gaseous Ru(SiF2CH3)Cp(CO)2
functional: ωB97X-D3(BJ)
μ<sub>tot</sub>: 3.57 D

gaseous Ti(NH2NH)(CH3)2Cp
functional: ωB97X-D3(BJ)
μ<sub>tot</sub>: 3.01 D

gaseous CeC16H36O4, the monomer of Ce2(OtBu)8, from the crystal with space group P21/c, 2 formula units per primitive cell
functional: rev-vdW-DF2
total dipole moment μ<sub>tot</sub>: 0.36 D

gaseous CH3SiCl(CH3)PH2
functional: ωB97X-D3(BJ)
μ<sub>tot</sub>: 1.54 D

gaseous Ca(C11H14F6NO3)2 (C11H14F6NO3 has SMILES CCOCCOCCN=C(C=C([O-])C(F)(F)F)C(F)(F)F), from the crystal with space group P21, 4 formula units per primitive cell, hypothetical packing copied from the Ba analogue
functional: rev-vdW-DF2
total dipole moment μ<sub>tot</sub>: 11.97 D
mean Ca-O bond length: 2.450 Å
mean Ca-N bond length: 2.655 Å

gaseous MoCl5(NiPr2), name: pentachloro(diisopropylamido)molybdenum
functional: ωB97M-V without VV10//ωB97X-D3(BJ)
remark: spin-contaminated
μ<sub>tot</sub>: 6.30 D

gaseous Zr(OMe)4(SMe2), name: (dimethyl sulfide)tetramethoxozirconium
functional: ωB97M-V without VV10//ωB97X-D3(BJ)
μ<sub>tot</sub>: 2.21 D

gaseous Ru(HCOO)F4
functional: ωB97X-D3(BJ)
μ<sub>tot</sub>: 4.01 D

gaseous C8H18Cl2N2Sb2 (SMILES CC(C)(C)[N]1[Sb]2([Cl])=[Sb]1([Cl])[N]2C(C)(C)C), from the crystal with space group P21/c, 12 formula units per primitive cell
functional: rev-vdW-DF2
remark: the crystal's bond lengths may be wrong, to judge by measurements
total dipole moment μ<sub>tot</sub>: 4.88 D
mean Sb-Cl bond length: 2.441 Å
mean Sb-N bond length: 2.048 Å
mean Sb-Sb bond length: 3.184 Å

gaseous Ni(C9H21Si2)2 (C9H21Si2 has SMILES C[Si](C)(C)C=C[CH-][Si](C)(C)C), from the crystal with space group P-1
functional: rev-vdW-DF2
total dipole moment μ<sub>tot</sub>: 0.07 D
lowest harmonic wavenumber: 28 cm^-1
mean Ni-C bond length: 2.004 Å

single gas-phase pair of neutral Lu and Pb atoms, lowest electronic state found, positive if the Pb end is positive
functional: scalar-relativistic r2SCAN
μ(R = 1.6 Å): -3.84 D
μ(R = 1.8 Å): -3.51 D
μ(R = 2 Å): -3.67 D
μ(R = 2.2 Å): -2.26 D
μ(R = 2.4 Å): -2.94 D
μ(R = 2.6 Å): -2.18 D

gaseous In(SiHClCH3)(CH3)2
functional: ωB97X-D3(BJ)
μ<sub>tot</sub>: 2.33 D

gaseous CoH(OH)Cl2
functional: ωB97X-D3(BJ)
remark: a species has a lower, rearranged form
μ<sub>tot</sub>: 2.14 D

gaseous RuH(cymene)F, cymene: p-cymene
functional: ωB97X-D3(BJ)
μ<sub>tot</sub>: 5.84 D

gaseous Fe(C5H7O3)3 (C5H7O3 has SMILES COC(=O)C=C(C)[O-]), from the crystal with space group P-1, 2 formula units per primitive cell, hypothetical packing copied from the Al analogue
functional: rev-vdW-DF2
total dipole moment μ<sub>tot</sub>: 2.51 D
lowest harmonic wavenumber: 23 cm^-1
mean Fe-O bond length: 2.025 Å

gaseous NbCl4(NEtMe), name: tetrachloro(ethylmethylamido)niobium
functional: ωB97M-V without VV10//ωB97X-D3(BJ)
μ<sub>tot</sub>: 5.18 D